DFT results

With an optimally tuned hybrid (PBE-based), we obtain for zinc-blende magnesium selenide a tuned share of exact exchange at short range of 43.5 % and a spread of the Wannier function that it's tuned on of 2.16 Å². Calculations on the (21-32) surface of Hf3Zr [P63/mmc] with r²SCAN yield a work function of 3.51 eV. With r²SCAN, we obtain for the (110) surface of Cs4RuO5 [C2] a surface energy of 0.20 J/m². With HSE, we obtain for tetragonal In2MoO6 [P42/mnm] a lattice thermal conductivity in its best direction at 300 K by the Boltzmann equation in HSE06 of 5.98 W/(m K). With HSE06+D3, we obtain for Hg2CdTe3 [Cc] a net magnetic moment of 0.00 μB per atom. With r²SCAN, we obtain for Ag2CdSiSe3S [P1] a volume of 24.7 Å³ per atom. With r²SCAN, we obtain for cubic pyrochlore cadmium pyroniobate(2 1 0) surface (remark: perhaps lowered by a distortion) a surface energy of 1.34 J/m². Calculations on orthorhombic BaYCuSe3(1 3 1) surface [Cmcm] with r²SCAN yield a surface energy of 0.59 J/m².